Compound  Space group  Method  Total magnetic moment per atom [Bohr magnetons per atom]
Ni3Pt4Ga  I4/mmm  r2SCAN  0.42